Ca2AlTiSi2O9F (space group P1), at 300 K
functional: DFT-r2SCAN
phonon thermal conductivity in the a direction inside one 100 nm grain: 3.5 W/(m·K)
single-grain lattice thermal conductivity κl (b axis, 100 nm grain): 3.4 W/(m·K)
κL ∥ c (within one 100 nm grain): 2.4 W/(m·K)